Computed values

| Formula | System | Theory | Remark | Result |
|---|---|---|---|---|
| reaction Al(CH3)3* → Al(CH3)2* + CH3* on Al-terminated RuAl(100) precovered with 2.5 Me-amd per nm² | 1.61 nm² cell, Me-amd: N,N'-dimethylacetamidinate | rev-vdW-DF2 | this method puts whole depositions too far uphill | reaction energy E_rxn, non-interacting separate adsorbates 0.08 eV |
| monoclinic HfO2 | nearest-neighbor W(Hf)–Y(Hf) pair, charge 0, spin 1/2, about C1 symmetry, nucleus: W with 7 O at 1.92 to 2.22 Å, part of the defect and with the most spin | hybrid DFT (HSE06) | - | Voronoi atomic spin population ρ 0.757 electrons; spin-up minus spin-down s occupation in the atom's PAW sphere 0.041 electrons; p contribution to the site's PAW-sphere spin magnetisation 0.003 electrons; integrated d spin density inside the atomic PAW sphere 0.736 electrons; f-electron spin density integrated over the atomic PAW sphere 0.001 electrons |
| bare TiN(100) | surface N atom (bonded to 5 Ti, and to W of the adsorbate; level with the adsorbate-free surface's top heavy atom) beside the adsorbed product of the step WCl5 → WCl4* + Cl*, coverage 0.86 per nm² | RPBE ΔSCF on r2SCAN+rVV10 geometries | its lab check passed, but had no case like this; may be in another magnetic state; the product may have lower forms | N 1s core-level binding energy relative to EF (calibrated against one experimental peak) 398.01 eV; nitrogen 1s core-electron binding energy shift (ΔCEBE) from the same level in the substrate 0.79 eV |
| borophosphosilicate glass (Si28B6P4O75, B:P:Si = 3:2:14) | reaction P=O + H2 → P(H)-OH of one molecule with one P=O bond, at one 1.46 Å bond picked for a low transition state, with the attacked P bonded to O at 1.46, O at 1.56, O at 1.57 and O at 1.58 Å, and the double bond's O to 1 P | PBE0-D3(BJ) on r2SCAN+rVV10 geometries | not checked against measurements; the glass is a bond-switching model | energy of the unreacted molecule adjacent to the bond vs. the isolated molecule and guest-free glass 0.18 eV |
| aqueous Si(OH)2F-OSi(OH)3 + F⁻ reaction (Si–O cleavage, SiO2 cluster model) | associative pathway, 2 additional explicit waters, etchant concentration 1 mol/L | ωB97M-V/SMD//B3LYP-D4 | this method missed its lab check | ΔGRC relative to isolated reactants (T = 25 °C) -20.6 kJ mol⁻¹; ΔG‡(TS1) vs. separated reactants (Si–F formation, 25 °C) -5.4 kJ mol⁻¹; free energy of the adduct intermediate relative to the isolated reactants at 25 °C -27.0 kJ mol⁻¹; ΔG of TS2 vs. separated reactants (Si–O cleavage, 25 °C) 36.0 kJ mol⁻¹; ΔGPC relative to isolated reactants (T = 25 °C) -19.3 kJ mol⁻¹ |
| interstitial oxygen near the interface of SiO2 with Si0.75Ge0.25(001) pseudomorphically strained to Si | in a-SiO2, 1.9 Å from interface 1, nearest neighbours 1 Ge + 2 Si (q = +1) and 2 Si (q = -2) | DFT (r2SCAN) | one site in one model; one charge is only metastable; its depth differs with its charge; the same calculation in HSE06 missed its lab check | (+1/0) charge transition level above the VBM of Si0.75Ge0.25 -1.72 eV |
| bare Al(111) | ordered monolayer of the phosphonic acid C18H39O3P (R-PO(OH)2 → RPO3* + H2, R = octadecyl), 4.15 molecules per nm², 2 per cell | r2SCAN+rVV10 on rev-vdW-DF2 geometries | not checked against measurements | bare-surface work function Φ0 4.15 eV |
| thermal ALD of CuAl on Al/Cu-terminated η2-CuAl(001) (axes b < c < a) from Cu(dmap)2, then Al(CH3)3, then H2 | doses: 10 Pa for 2 s then 100 Pa for 10 s then 100 Pa for 10 s, with 5 s purges, dmap: 1-dimethylamino-2-propoxide | a mean-field microkinetic model on optB88-vdW//rev-vdW-DF2 (worse than guessing on published processes) | this model missed its lab check; growth from the precursor alone may be false; the precursor already loosens a ligand as it lands; the model has no sink for the precursor's carbon, so any that stays limits growth; saturation is unsure, as dense layers rebuild the surface; unlimited, CVD-like growth from an endless supply of gas, off the film's composition, with solid C favoured | net areal density of Al atoms added per cycle at 200 °C 0.018 atoms/nm²; net areal density of Cu atoms added per cycle at 200 °C 2.3 atoms/nm²; net areal density of Al atoms added per cycle at 300 °C 2.0 atoms/nm²; net areal density of Cu atoms added per cycle at 300 °C 22 atoms/nm² |